Computed values

α-cristobalite SiO2(101) with 4.9 single silanols per nm², band of the bend of CH bonded to two C and Ru (mixed with the Si-O stretch of OH bonded to Ru and Si; the 5th highest in wavenumber of 5 such; 7 modes per cell) at the reacting site before the step O-Ru(C5H5)* + H2O → O-Ru(OH)* + CpH (earlier: RuCp2 binds at O-H and loses Cp as CpH), 1.6 nm² cell by r2SCAN+rVV10 (remark: such values missed their lab check in r2SCAN+rVV10) → intensity-weighted band center in the harmonic approximation 852 cm-1, ω_harm (D in place of H) 733 cm-1